Computed values

* gaseous SiCl2(CO), name: carbonyldichlorosilicon: binary-encounter-Bethe (BEB) theory on Hartree-Fock orbitals with an ωB97M-V threshold (remark: not checked against measurements) total ionization cross section at an incident electron energy of 10 eV 0.0737 Å², total ionization cross section at an incident electron energy of 12 eV 0.480 Å², total ionization cross section at an incident electron energy of 15 eV 1.69 Å², total ionization cross section at an incident electron energy of 20 eV 4.35 Å², total ionization cross section at an incident electron energy of 30 eV 8.20 Å², total ionization cross section at an incident electron energy of 50 eV 11.3 Å²
* gaseous RuCl2(CO), name: carbonyldichlororuthenium: binary-encounter-Bethe (BEB) theory on Hartree-Fock orbitals with an ωB97M-V threshold (remark: not checked against measurements; Hartree-Fock's electronic state may differ from DFT's) total ionization cross section at an incident electron energy of 10 eV 0.0217 Å², total ionization cross section at an incident electron energy of 12 eV 0.202 Å², total ionization cross section at an incident electron energy of 15 eV 1.55 Å², total ionization cross section at an incident electron energy of 20 eV 4.32 Å², total ionization cross section at an incident electron energy of 30 eV 8.42 Å², total ionization cross section at an incident electron energy of 50 eV 11.9 Å²
* gaseous MoOFCl, name: chlorofluorooxomolybdenum: binary-encounter-Bethe (BEB) theory on Hartree-Fock orbitals with an ωB97M-V threshold (remark: not checked against measurements; Hartree-Fock's electronic state may differ from DFT's) total ionization cross section at an incident electron energy of 10 eV 0.00730 Å², total ionization cross section at an incident electron energy of 12 eV 0.120 Å², total ionization cross section at an incident electron energy of 15 eV 0.691 Å², total ionization cross section at an incident electron energy of 20 eV 2.43 Å², total ionization cross section at an incident electron energy of 30 eV 5.26 Å², total ionization cross section at an incident electron energy of 50 eV 7.85 Å²
* gaseous AlMe3(PMe3), name: trimethyl(trimethylphosphine)aluminium: binary-encounter-Bethe (BEB) theory on Hartree-Fock orbitals with an ωB97M-V threshold (remark: not checked against measurements) total ionization cross section at an incident electron energy of 10 eV 0.492 Å², total ionization cross section at an incident electron energy of 12 eV 1.60 Å², total ionization cross section at an incident electron energy of 15 eV 3.92 Å², total ionization cross section at an incident electron energy of 20 eV 9.64 Å², total ionization cross section at an incident electron energy of 30 eV 17.7 Å², total ionization cross section at an incident electron energy of 50 eV 23.9 Å²
* gaseous Ta(NEt)H3, name: (ethylimido)trihydridotantalum: binary-encounter-Bethe (BEB) theory on Hartree-Fock orbitals with an ωB97M-V threshold (remark: not checked against measurements; Hartree-Fock's electronic state may differ from DFT's) total ionization cross section at an incident electron energy of 10 eV 0.0749 Å², total ionization cross section at an incident electron energy of 12 eV 0.607 Å², total ionization cross section at an incident electron energy of 15 eV 2.23 Å², total ionization cross section at an incident electron energy of 20 eV 5.45 Å², total ionization cross section at an incident electron energy of 30 eV 9.72 Å², total ionization cross section at an incident electron energy of 50 eV 12.9 Å²
* gaseous PH(NHMe)2, name: bis(methylamino)phosphine: binary-encounter-Bethe (BEB) theory on Hartree-Fock orbitals with an ωB97M-V threshold (remark: not checked against measurements) total ionization cross section at an incident electron energy of 10 eV 0.310 Å², total ionization cross section at an incident electron energy of 12 eV 1.08 Å², total ionization cross section at an incident electron energy of 15 eV 2.36 Å², total ionization cross section at an incident electron energy of 20 eV 5.25 Å², total ionization cross section at an incident electron energy of 30 eV 9.65 Å², total ionization cross section at an incident electron energy of 50 eV 13.3 Å²
* gaseous CCl3I, name: trichloroiodomethane: binary-encounter-Bethe (BEB) theory on Hartree-Fock orbitals with an ωB97M-V threshold (remark: not checked against measurements) total ionization cross section at an incident electron energy of 10 eV 0.0709 Å², total ionization cross section at an incident electron energy of 12 eV 0.885 Å², total ionization cross section at an incident electron energy of 15 eV 2.93 Å², total ionization cross section at an incident electron energy of 20 eV 6.65 Å², total ionization cross section at an incident electron energy of 30 eV 11.6 Å², total ionization cross section at an incident electron energy of 50 eV 15.2 Å²
* gaseous GeCpMe3, name: (cyclopentadienyl)trimethylgermane: binary-encounter-Bethe (BEB) theory on Hartree-Fock orbitals with an ωB97M-V threshold (remark: not checked against measurements) total ionization cross section at an incident electron energy of 10 eV 0.526 Å², total ionization cross section at an incident electron energy of 12 eV 1.46 Å², total ionization cross section at an incident electron energy of 15 eV 3.47 Å², total ionization cross section at an incident electron energy of 20 eV 8.58 Å², total ionization cross section at an incident electron energy of 30 eV 16.0 Å², total ionization cross section at an incident electron energy of 50 eV 22.0 Å²
* gaseous Ni(OH), name: hydroxonickel: binary-encounter-Bethe (BEB) theory on Hartree-Fock orbitals with an ωB97M-V threshold (remark: not checked against measurements; Hartree-Fock's electronic state may differ from DFT's) total ionization cross section at an incident electron energy of 10 eV 0.211 Å², total ionization cross section at an incident electron energy of 12 eV 0.479 Å², total ionization cross section at an incident electron energy of 15 eV 1.07 Å², total ionization cross section at an incident electron energy of 20 eV 2.00 Å², total ionization cross section at an incident electron energy of 30 eV 3.38 Å², total ionization cross section at an incident electron energy of 50 eV 4.58 Å²
* gaseous AlEt3, name: triethylaluminium: binary-encounter-Bethe (BEB) theory on Hartree-Fock orbitals with an ωB97M-V threshold (remark: not checked against measurements) total ionization cross section at an incident electron energy of 10 eV 0.353 Å², total ionization cross section at an incident electron energy of 12 eV 1.08 Å², total ionization cross section at an incident electron energy of 15 eV 3.00 Å², total ionization cross section at an incident electron energy of 20 eV 7.76 Å², total ionization cross section at an incident electron energy of 30 eV 14.4 Å², total ionization cross section at an incident electron energy of 50 eV 19.6 Å²
* gaseous NiCl2(NHMe2), name: dichloro(dimethylamine)nickel: binary-encounter-Bethe (BEB) theory on Hartree-Fock orbitals with an ωB97M-V threshold (remark: not checked against measurements; its ionization threshold is unsure; Hartree-Fock's electronic state may differ from DFT's) total ionization cross section at an incident electron energy of 10 eV 0.0164 Å², total ionization cross section at an incident electron energy of 12 eV 0.369 Å², total ionization cross section at an incident electron energy of 15 eV 2.14 Å², total ionization cross section at an incident electron energy of 20 eV 5.57 Å², total ionization cross section at an incident electron energy of 30 eV 10.7 Å², total ionization cross section at an incident electron energy of 50 eV 15.2 Å²
* gaseous SiCl3(NHMe), name: trichloro(methylamino)silane: binary-encounter-Bethe (BEB) theory on Hartree-Fock orbitals with an ωB97M-V threshold (remark: not checked against measurements) total ionization cross section at an incident electron energy of 10 eV 0.0214 Å², total ionization cross section at an incident electron energy of 12 eV 0.268 Å², total ionization cross section at an incident electron energy of 15 eV 1.56 Å², total ionization cross section at an incident electron energy of 20 eV 5.26 Å², total ionization cross section at an incident electron energy of 30 eV 10.7 Å², total ionization cross section at an incident electron energy of 50 eV 15.3 Å²
* gaseous Si(CF3)Cl, name: chloro(trifluoromethyl)silicon: binary-encounter-Bethe (BEB) theory on Hartree-Fock orbitals with an ωB97M-V threshold (remark: not checked against measurements) total ionization cross section at an incident electron energy of 10 eV 0.000573 Å², total ionization cross section at an incident electron energy of 12 eV 0.316 Å², total ionization cross section at an incident electron energy of 15 eV 0.966 Å², total ionization cross section at an incident electron energy of 20 eV 2.59 Å², total ionization cross section at an incident electron energy of 30 eV 5.64 Å², total ionization cross section at an incident electron energy of 50 eV 8.64 Å²
* gaseous BiCl, name: bismuth monochloride: binary-encounter-Bethe (BEB) theory on Hartree-Fock orbitals with an ωB97M-V threshold (remark: not checked against measurements) total ionization cross section at an incident electron energy of 10 eV 0.643 Å², total ionization cross section at an incident electron energy of 12 eV 1.30 Å², total ionization cross section at an incident electron energy of 15 eV 2.86 Å², total ionization cross section at an incident electron energy of 20 eV 4.94 Å², total ionization cross section at an incident electron energy of 30 eV 7.23 Å², total ionization cross section at an incident electron energy of 50 eV 8.50 Å²
* gaseous MoCl(CO)3, name: tricarbonylchloromolybdenum: binary-encounter-Bethe (BEB) theory on Hartree-Fock orbitals with an ωB97M-V threshold (remark: not checked against measurements; Hartree-Fock's electronic state may differ from DFT's) total ionization cross section at an incident electron energy of 10 eV 0.136 Å², total ionization cross section at an incident electron energy of 12 eV 0.667 Å², total ionization cross section at an incident electron energy of 15 eV 2.02 Å², total ionization cross section at an incident electron energy of 20 eV 4.57 Å², total ionization cross section at an incident electron energy of 30 eV 9.25 Å², total ionization cross section at an incident electron energy of 50 eV 13.5 Å²
* gaseous BCl2(StBu), name: (tert-butanethiolato)dichloroborane: binary-encounter-Bethe (BEB) theory on Hartree-Fock orbitals with an ωB97M-V threshold (remark: not checked against measurements) total ionization cross section at an incident electron energy of 10 eV 0.0735 Å², total ionization cross section at an incident electron energy of 12 eV 0.485 Å², total ionization cross section at an incident electron energy of 15 eV 2.28 Å², total ionization cross section at an incident electron energy of 20 eV 7.08 Å², total ionization cross section at an incident electron energy of 30 eV 14.1 Å², total ionization cross section at an incident electron energy of 50 eV 19.9 Å²